DFT results

crystal & symmetry & case & method & average bond length from Ge to its 5 closest atoms [angstrom] \\
\hline
CaCoAuSiGe & Imm2 & (3,3) superlattice & GGA-PBEsol & 2.478 \\